crystal; symmetry; system; functional; remark; result; observed
monoclinic HfV₂O₆; C2/m; -; r2SCAN; -; total magnetic moment per atom 0.22 Bohr magnetons per atom; -
trigonal SnPtSe₄; P3̄m1; -; r2SCAN+rVV10; -; electronic DOS in a window of about ±0.4 eV centered on the Fermi energy 0.153 states/eV per atom; -
triclinic Ag₇Al₃; P1; neutral vacancy on the Ag sublattice (site 5 of 7), 30-atom simulation cell, Al-rich chemical potentials; PET-MAD-S 1.6 (machine-learned potential); -; formation energy 0.66 eV; -
cubic KBaHgSb; F4̄3m; -; r2SCAN+rVV10; -; hole eff. mass (directional harmonic avg.) 0.388 m_0; -
triclinic Pt₂Pd₁₃; P1̄; neutral vacancy on the Pd sublattice (site 6 of 7), 30-atom simulation cell; r2SCAN; -; electronic DOS in a window of about ±0.4 eV centered on the Fermi energy 1.619 states/eV per atom; -
orthorhombic CoNi₂B; Cmcm; (110)-oriented surface, 7.8 Å thick film; HSE06; -; total magnetic moment per atom 0.59 Bohr magnetons per atom; -
Mg4IrPdIn2; P-6m2; (11-20) surface, 11.5 Å film; PBEsol; -; E_surf 1.10 J/m²; -
hexagonal MgNi₆Ge₆; P6/mmm; (101̄1)-oriented surface, 7.6 Å thick film; HISS; doubtful: it includes the strain energy of another functional's geometry; E_surf 1.33 J/m²; -
L12 Ag₃In; -; substitutional Cu on the In site, on 1 of 8 sublattice sites; r2SCAN+SOC; -; electronic DOS in a window of about ±0.4 eV centered on the Fermi energy 0.285 states/eV per atom; -
monoclinic NiCu₇; P2/m; neutral vacancy on the Cu sublattice (site 2 of 5), 32-atom simulation cell; PBEsol; -; electronic DOS in a window of about ±0.4 eV centered on the Fermi energy 0.461 states/eV per atom; -
L12 UPb₃; -; -; LDA (VWN); not the ground state; total magnetic moment per atom 0.61 Bohr magnetons per atom; -
tetragonal Sn₅As₄P; I4/mmm; (110)-oriented surface, 11.3 Å thick film; r2SCAN+SOC; -; computed energy gap 0.00 eV; -
monoclinic Zr₂VS₄Te₂; Cm; -; PBEsol+DMFT; -; "highest long-lived on-site d-electron moment in the paramagnetic (PM) phase 1.474 μB; maximum instantaneous local moment of a d shell 2.165 μB"; -
tetragonal MgMnTe₂; P4̄m2; -; SCAN+rVV10; not the ground state; V/N 32.3 Å3/atom; -
Zn3S2Se; Cmc21; -; PBEsol; -; V/N 20.2 Å3/atom; -
rhombohedral MgPd₆Ga₈; R3̄; (101̄1)-oriented surface, 11.8 Å thick film; r2SCAN; -; computed energy gap 0.00 eV; -
half-Heusler HfPtPb; F-43m; (110) surface, 4.5 Å film; r2SCAN+SOC; doubtful: the gap is so narrow that the bands may be crossed or inverted; computed energy gap 0.12 eV; -
Zr2Ni12Si7; P-3; -; r2SCAN-L; -; electronic DOS in a window of about ±0.4 eV centered on the Fermi energy 0.535 states/eV per atom; -
Al4B2N2As3P; P1; -; PBEsol; -; V/N 14.8 Å3/atom; -
tetragonal YNiAl₅; P4/mmm; -; r2SCAN; -; formation enthalpy -0.48 eV atom⁻¹; -
Ge2SnF8; C2/m; -; r2SCAN+rVV10; -; V/N 14.6 Å3/atom; -
monoclinic Nb₂MoCrN₄; C2/m; neutral Cr-on-Nb antisite defect, 32-atom simulation cell; BEEF-vdW; -; "electronic DOS in a window of about ±0.4 eV centered on the Fermi energy 0.312 states/eV per atom; DOS spin polarization near EF 1.12 %; total magnetization of the cell 0.165 μB; largest single-site spin moment (m_max) 2.385 μB"; -
tetragonal dicobalt boride (Co₂B); I4/mcm; -; r2SCAN; -; "density ρ 8.285 g/cm^3; average distance from each atom to its closest neighbor 2.117 Å; a-axis lattice constant 4.921 Å; length of lattice vector c 4.260 Å; average distance d_avg from Co to the 15 nearest atoms 2.453 Å"; density = 8100 kg/m³, a = 5.015, c = 4.22 Å (tetragonal)
orthorhombic PtAu₄Ag; Cmc2₁; -; r2SCAN+SOC; -; electronic DOS in a window of about ±0.4 eV centered on the Fermi energy 0.357 states/eV per atom; -